Computed values

HCl-modified wurtzite ZnO(10-10) (3.0 molecules/nm² adsorbed on the clean surface), reaction HCl(g) → HCl(surface, split or whole), periodic surface cell, 1.34 nm² in area; RPBE//r²SCAN+rVV10 (remark: not checked against measurements); average ΔE of reaction over the coverage range from zero to the present coverage -1.72 eV; mean energy of reaction for raising the coverage from 1.5 per nm² to this value -1.66 eV
Si(111) with one H on every top Si atom after H→I exchange of 7.8 per nm², reaction H(surface) + 1/2 I2(g) → I(surface) + 1/2 H2(g), periodic surface cell, 1.15 nm² in area; RPBE//r²SCAN+rVV10 (remark: r2SCAN+rVV10 missed its lab check on metals); average ΔE of reaction over the coverage range from zero to the present coverage -0.22 eV
Al(111) slab, initially bare, with F surface coverage of 21.8 atoms per square nanometre, reaction F(g) → F(surface), periodic surface cell, 0.83 nm² in area; r²SCAN+rVV10 (remark: this method missed its lab check; a rebuilt layer, which a real surface needn't reach); average ΔE of reaction over the coverage range from zero to the present coverage -5.68 eV
HF-adsorbed a-HfO2 (10.0 HF/nm², initially bare surface), reaction HF(g) → HF(surface, split or whole), periodic surface cell, 1.20 nm² in area; r²SCAN+rVV10 (remark: not checked against measurements; a rebuilt layer, which a real surface needn't reach; one patch of a glass that a learned potential made); average ΔE of reaction over the coverage range from zero to the present coverage -1.58 eV; mean energy of reaction for raising the coverage from 7.5 per nm² to this value -1.20 eV